| crystal | space group | case | functional | remark | number density of defects degrading the 300 K lattice thermal conductivity by 10% [cm⁻³] | number density of defects degrading the 300 K lattice thermal conductivity by 50% [cm⁻³] |
|---|---|---|---|---|---|---|
| 4H-carborundum | #186 | Be incorporated on the C sublattice, 4H structure, k site of the C sublattice, defect charge -2, phonon-carrier scattering excluded, isotropic average | r2SCAN + T-matrix and Boltzmann transport | this method missed its lab check on dopants that give free carriers; the defect's scattering is probably a little low; the change in the bonds probably reaches beyond the atoms calculated | 1.3e+19 | 2.4e+20 |